First-principles data

[r2SCAN] Hf1 Si4 Ti5 (No. 83): formation enthalpy = -0.79 eV/atom
[HSE06] Ge1 Mo1 (No. 62) (remark: doubtful: it includes the strain energy of another functional's geometry): formation enthalpy = -0.03 eV/atom
[MS-PBEl] Cd5 Hg2 Te7 (No. 160) (remark: doubtful: it includes the strain energy of another functional's geometry): formation enthalpy = -0.39 eV/atom
[PBEsol] Co2 Pd1 Sn4 (No. 166): formation enthalpy = -0.22 eV/atom
[PBEsol] Cu6 Sb1 Sn1 (No. 187): formation enthalpy = 0.02 eV/atom
[LDA] MnTiMoCo (P4mm) (remark: doubtful: it includes the strain energy of another functional's geometry): formation enthalpy = -0.09 eV/atom
[HSE06] monoclinic Cu6Sn5 (remark: doubtful: it includes the strain energy of another functional's geometry): formation enthalpy = -0.01 eV/atom; vs experiment: formation enthalpy = -77.4 kJ/mol (η', 298 K)
[r2SCAN] Al3 Ca2 Ga1 Te8 (No. 5): formation enthalpy = -0.86 eV/atom